Simulation summary

strontium copper aluminum selenide (SrCuAlSe3) in P21/m by r2SCAN meta-GGA -> bulk modulus 55 GPa
C20H20I2N8 in P-1 by r²SCAN+SOC -> valence spin splitting 0.00 meV, valence spin splitting coefficient α 0.00 eV Å, conduction spin splitting 0.00 meV, conduction spin splitting coefficient α 0.00 eV Å
Ba-Ca-Bi compound BaCaBi in P4/nmm by r²SCAN+rVV10 -> field gradient Vzz (Ba) -1.27 ×10²¹ V/m², field gradient's asymmetry (Ba) 0.00, quadrupole coupling size (Ba) 7.26 MHz, highest NQR line (Ba) 3.63 MHz, field gradient Vzz (Ca) -0.90 ×10²¹ V/m², field gradient's asymmetry (Ca) 0.00
scandium nickel arsenide (ScNi6As4) in P-6m2 by r2SCAN meta-GGA -> field gradient Vzz (Sc) -1.68 ×10²¹ V/m², field gradient's asymmetry (Sc) 0.00, quadrupole coupling size (Sc) 8.95 MHz, highest NQR line (Sc) 1.92 MHz
BaCoS2 in P21/m by HSE06 hybrid DFT -> calculated least direct gap 2.23 eV
Sm-Au-Sn compound SmAuSn in P63mc by r2SCAN meta-GGA -> reflectance (450 nm) 54 %, reflectance (550 nm) 58 %, reflectance (633 nm) 57 %, reflectance (650 nm) 57 %
Fe4CoSiB2 in I4/mcm by r2SCAN meta-GGA -> field gradient Vzz (Si) 1.81 ×10²¹ V/m², field gradient's asymmetry (Si) 0.00, field gradient Vzz (B) 0.25 ×10²¹ V/m², field gradient's asymmetry (B) 0.48, quadrupole coupling size (B) 0.247 MHz, highest NQR line (B) 0.128 MHz
Na5H29I2O24 in P-1 by r²SCAN+rVV10 -> elastic constant (C44) 7.4 GPa, elastic constant (C55) 11.4 GPa, elastic constant (C66) 10.3 GPa, elastic constant (C14) 0.2 GPa, elastic constant (C15) -2.0 GPa, elastic constant (C16) 4.4 GPa